Calculated properties

| crystal | space group | system | theory | calculated band gap [eV] |
|---|---|---|---|---|
| ScZr2Fe | Pnma, no. 62 | - | HSE | 0.00 |
| LaPtAuAl2 (100) | P4/nmm, no. 129 | 4.4 Å thick | GAM | 0.00 |
| Al3BN2P2 | P3m1, no. 156 | - | vdW-DF-cx | 0.00 |
| Cd3HgS2Se2 (11-20) | R3m, no. 160 | 8.4 Å thick | HSE | 2.10 |